We ran r2SCAN+rVV10 on an isolated W adatom on the bare AlN(10-10) surface and found that its d_min(adatom–N) at the saddle point of the lowest-energy hopping path is 1.87 angstrom, its elevation above the unadsorbed surface's outermost atom at the activated state of the easiest hop is 1.75 angstrom, its Bader charge at the transition state of the lowest-barrier hop is -0.08 e and its absolute Hirshfeld spin moment of the adatom at the saddle point of the easiest hop is 3.43 μB. When an isolated In adatom on the bare TiN(100) surface is calculated with r2SCAN+rVV10 (remark: the program warned about an electronic state), the d_min(adatom–N) at the saddle point of the lowest-energy hopping path is 2.68 angstrom, the elevation above the unadsorbed surface's outermost atom at the activated state of the easiest hop is 2.26 angstrom, the Bader charge at the transition state of the lowest-barrier hop is 0.06 e and the absolute Hirshfeld spin moment of the adatom at the saddle point of the easiest hop is 0.00 μB. We ran r2SCAN+rVV10 on an isolated N adatom on the bare ZrN(100) surface (remark: the program warned about an electronic state) and found that its d_min(adatom–N) at the saddle point of the lowest-energy hopping path is 1.90 angstrom, its elevation above the unadsorbed surface's outermost atom at the activated state of the easiest hop is 1.31 angstrom, its Bader charge at the transition state of the lowest-barrier hop is -1.13 e and its absolute Hirshfeld spin moment of the adatom at the saddle point of the easiest hop is 0.00 μB. We ran rev-vdW-DF2 on a single Si adatom on θ-TaN(0001), with a full layer of NH in the places of the next N (remark: an idealized termination) and found that its d_min(adatom–N) at the saddle point of the lowest-energy hopping path is 1.90 angstrom, its elevation above the unadsorbed surface's outermost atom at the activated state of the easiest hop is 0.26 angstrom, its Bader charge at the transition state of the lowest-barrier hop is 1.48 e and its absolute Hirshfeld spin moment of the adatom at the saddle point of the easiest hop is 0.00 μB. When an isolated Pt adatom on the bare GaN(10-10) surface is calculated with r2SCAN+rVV10, the d_min(adatom–N) at the saddle point of the lowest-energy hopping path is 2.26 angstrom, the elevation above the unadsorbed surface's outermost atom at the activated state of the easiest hop is 1.56 angstrom, the Bader charge at the transition state of the lowest-barrier hop is -0.17 e and the absolute Hirshfeld spin moment of the adatom at the saddle point of the easiest hop is 0.06 μB. When a single Mn atom adsorbed on the pristine β-Mo2N(001) surface is calculated with rev-vdW-DF2, the d_min(adatom–N) at the saddle point of the lowest-energy hopping path is 2.40 angstrom, the elevation above the unadsorbed surface's outermost atom at the activated state of the easiest hop is 1.74 angstrom, the Bader charge at the transition state of the lowest-barrier hop is 0.22 e and the absolute Hirshfeld spin moment of the adatom at the saddle point of the easiest hop is 4.18 μB. We ran r2SCAN+rVV10 on a single Ir atom adsorbed on the pristine β-Si3N4(0001) surface (remark: the surface is metastable, as it has a lower form) and found that its d_min(adatom–N) at the saddle point of the lowest-energy hopping path is 1.86 angstrom, its elevation above the unadsorbed surface's outermost atom at the activated state of the easiest hop is 1.37 angstrom, its Bader charge at the transition state of the lowest-barrier hop is -0.12 e and its absolute Hirshfeld spin moment of the adatom at the saddle point of the easiest hop is 0.82 μB. When one Ru atom coadsorbed with 0.25 monolayer of N on Co(0001) is calculated with RPBE (remark: the added element's arrangement is assumed), the d_min(adatom–N) at the saddle point of the lowest-energy hopping path is 1.81 angstrom, the elevation above the unadsorbed surface's outermost atom at the activated state of the easiest hop is 0.89 angstrom, the Bader charge at the transition state of the lowest-barrier hop is 0.30 e and the absolute Hirshfeld spin moment of the adatom at the saddle point of the easiest hop is 0.85 μB. We ran rev-vdW-DF2 on a lone Mg adatom on the bare (001) facet of tetragonal W2N (isotypic with β-Mo2N) (remark: the surface is metastable, as it has a lower form) and found that its d_min(adatom–N) at the saddle point of the lowest-energy hopping path is 2.74 angstrom, its elevation above the unadsorbed surface's outermost atom at the activated state of the easiest hop is 2.11 angstrom, its Bader charge at the transition state of the lowest-barrier hop is 0.78 e and its absolute Hirshfeld spin moment of the adatom at the saddle point of the easiest hop is 0.00 μB.